| crystal | symmetry | case | theory | result |
|---|---|---|---|---|
| HgZn(AsO4)(OH) | Pnma, #62 | - | r²SCAN+rVV10 | ΔE_f -1.3 eV/atom |
| PrPd5Zn2 | I4/mmm, #139 | (114) surface plane | DFT (PBEsol) | surface energy σ 1.4 J/m² |
| LaZnSb2 | P4/nmm, #129 | - | r²SCAN+rVV10 | transport spin polarization (negative if minority spins dominate) 0.0 %; rms Fermi velocity 7.97 10⁵ m/s; minimum directional plasma frequency 1.69 eV; resistivity–mean free path product 20.2 10⁻¹⁶ Ω m²; best-axis ρλ product 14.3 10⁻¹⁶ Ω m²; product of bulk resistivity and mean free path along the least favourable axis 113.6 10⁻¹⁶ Ω m² |
| TlF | Pbcm, #57 | - | r2SCAN meta-GGA | ε_∞ (r2SCAN) 4.45 |
| ZrGa2 | Cmmm, #65 | - | DFT (PBEsol) | line resistivity at 8 nm linewidth and 300 K (square cross-section) 29.6 μΩ cm |
| Rb2AgPO4 | Cmc21, #36 | - | a learned potential, which relaxed it where DFT didn't | volume after relaxation with a machine-learning potential only 17.27 Å3/atom; ΔE_f (MLIP-only relaxation) -2.060 eV/atom; ML-potential energy above competing phases at the potential's own optimised structure 20 meV/atom |
| Na2BaOsH6 | F-43m, #216 | - | r2SCAN meta-GGA | net magnetization 0.0 μ_B/atom |
| CsRbF2 | Pmmn, #59 | - | r2SCAN meta-GGA | calculated VBM–CBM gap 6.2 eV |